Calculations on monoclinic Ga$_{4}$La$_{3}$Pt$_{4}$ [No. 12] with TM yield a density of states within about 0.4 eV of the Fermi energy of 0.498 states/eV per atom.
Calculations on monoclinic HfV$_{5}$ [No. 10] with PBEsol yield an a of 4.453 Å, a lattice parameter b of 3.049 Å, a lattice parameter c of 6.718 Å, a crystallographic density D$_{x}$ of 8.357 g/cm³, a mean NN distance of 2.501 Å and a mean separation ⟨d⟩ between hafnium and its 14 closest neighbors of 2.882 Å.
With r2SCAN, we obtain for cubic ordered Zn$_{0.25}$Hg$_{0.75}$Te [No. 215] an a of 6.459 Å, a crystallographic density D$_{x}$ of 7.256 g/cm³, a mean NN distance of 2.735 Å and a mean separation ⟨d⟩ between mercury and its 4 closest neighbors of 2.841 Å.
Calculations on a neutral vacancy on the Te sublattice (site 7 of 9) in a sheet of Hf$_{4}$STe$_{9}$Zr (30-site supercell) with rev-vdW-DF2 (remark: doubtful) yield a WF of 4.72 eV.
Calculations on the orthorhombic Bi$_{2}$Cs$_{2}$Pd (010) surface [No. 63] (d$_{slab}$ = 22.7 Å) with r2SCAN+D3(BJ) yield an electron affinity (EA) of 1.66 eV.
Calculations on neutral antisite Zn on the Ti sublattice (site 2 of 2) in hexagonal InO$_{2}$Ti$_{4}$Zn [No. 187] (32-site supercell) with r2SCAN yield a density of states within about 0.4 eV of the Fermi energy of 0.604 states/eV per atom.
Calculations on tetragonal Be$_{2}$Sb$_{4}$SiSn [No. 82] with PET-MAD-S 1.6 (machine-learned potential) yield a volume per atom of 26.2 Å³/atom.
With HSE06, we obtain for the hexagonal As$_{2}$PdY$_{2}$ (10$\bar{1}$0) surface [No. 186] (d$_{slab}$ = 7.4 Å) (remark: doubtful: it includes the strain energy of another functional's geometry) a specific surface energy of 1.60 J/m2.